silver cadmium vanadium telluride (Ag₂CdVTe₄) (space group I4̄2m), under uniaxial strain of -0.5% in the [001] direction; SevenNet-0 (machine-learned potential); E_strained − E_unstrained: 0.031 meV/atom; uniaxial stress (tension positive): -0.062 GPa